DFT results

With rev-vdW-DF2, we obtain for GeZrO3 (space group I4/m) (at 1.5 GPa) (remark: doubtful) a hole effective mass m<sub>h</sub>* harmonically averaged over directions of 1.845 mₑ. Calculations on β-SnS (space group Cmcm) (+2.4% uniaxial strain along [001]) with rev-vdW-DF2 yield a hole effective mass m<sub>h</sub>* harmonically averaged over directions of 0.132 mₑ, an energy relative to the unstrained structure of 2.652 meV per atom and an axial stress under uniaxial loading (tensile positive) of 1.502 GPa. When unstrained SnS (orthorhombic, Pnma) is measured, the hole mass is 0.95 m_e (density-of-states). With PBE, we obtain for AgAuS (space group Cmcm) (remark: doubtful: it relaxed to a cell whose proportions differ from the given one's by over 8%) a hole effective mass m<sub>h</sub>* harmonically averaged over directions of 0.223 mₑ. Calculations on Ba<sub>3</sub>HfO<sub>9</sub>Zr<sub>2</sub> (space group Cmmm, No. 65) with r2SCAN (remark: doubtful) yield a hole effective mass m<sub>h</sub>* harmonically averaged over directions of 1.252 mₑ. Calculations on trigonal lithium niobate (+1.2% axial strain in the [0001] direction) with PBE yield a hole effective mass m<sub>h</sub>* harmonically averaged over directions of 1.981 mₑ, an energy relative to the unstrained structure of 0.785 meV per atom and an axial stress under uniaxial loading (tensile positive) of 2.215 GPa. With PBEsol, we obtain for T2-Al<sub>2</sub>C<sub>2</sub>Mg a hole effective mass m<sub>h</sub>* harmonically averaged over directions of 0.607 mₑ. With PBE, we obtain for PtS<sub>4</sub>Ti (space group P2/m, No. 10) a hole effective mass m<sub>h</sub>* harmonically averaged over directions of 0.511 mₑ. With r2SCAN, we obtain for ordered AlAs<sub>0.75</sub>Sb<sub>0.25</sub> (space group Amm2, No. 38) a hole effective mass m<sub>h</sub>* harmonically averaged over directions of 0.251 mₑ. With PBEsol, we obtain for Cd3F2Br4 (space group I4/mmm) (remark: doubtful) a hole effective mass m<sub>h</sub>* harmonically averaged over directions of 1.357 mₑ. Calculations on cesium bromide (CsBr) (space group Fm-3m, No. 225) (lattice parameters set to CsCl values) with LDA (remark: doubtful) yield a hole effective mass m<sub>h</sub>* harmonically averaged over directions of 1.272 mₑ. With LDA, we obtain for Al<sub>2</sub>O<sub>6</sub>ScY (space group P-3m1, No. 164) ((11-20) plane strained biaxially by -0.8%) a hole effective mass m<sub>h</sub>* harmonically averaged over directions of 1.122 mₑ. Calculations on HfO<sub>6</sub>SnSr<sub>2</sub> (space group Fm-3m, No. 225) with PBEsol (remark: doubtful) yield a hole effective mass m<sub>h</sub>* harmonically averaged over directions of 1.171 mₑ.